We ran RPBE on the (11-20) face of InGaNAs [P3m1] (7.2 Å film) (remark: doubtful: it includes the strain energy of another functional's geometry) and found that its γ_surf is -0.32 J m⁻².

We ran PBE0@PBE on the (10-11) face of Li2SnN2 [P-3m1] (5.1 Å film) and found that its E_vac − E_VBM is 4.80 eV.

When ZrSSe [P3m1] is calculated with PET-MAD-S 1.6+D3(BJ) (machine-learned potential), the mean atomic volume is 24.1 A^3/atom.

We ran PET-MAD-S 1.6 (machine-learned potential) on the (10-10) face of Sc2In [P63/mmc] (8.6 Å film) and found that its γ_surf is 1.39 J m⁻².

We ran DFT (PBE) on Ta substituting for Zr in Zr4Co7Ge6 [Im-3m] (1 in 8) and found that its lattice constant a is 7.861 angstrom, its mean dopant–neighbour distance over the 12 closest atoms is 2.768 angstrom and its relative variation of the volume per atom is -0.768 %.

We ran revTPSS on a neutral Ta self-interstitial in LaYTa2O8 [P2] (24-atom cell, from the pure elements) (remark: doubtful: it includes the strain energy of another functional's geometry) and found that its E_f is 4.64 eV.

When Pb substituting for Cu in CuAlTe2 (copper aluminum telluride) [R-3m] (1 in 7) is calculated with SCAN (remark: doubtful: it includes the strain energy of another functional's geometry), the substitution energy is -0.10 eV.

We ran DFT (PBEsol) on a neutral Sn self-interstitial in Si3Ge2Sn [P3m1] (under +1% of biaxial strain in the (0001) plane (on the ordered crystal's own axes), 24-atom cell) and found that its largest displacement magnitude among host-lattice atoms is 2.772 angstrom.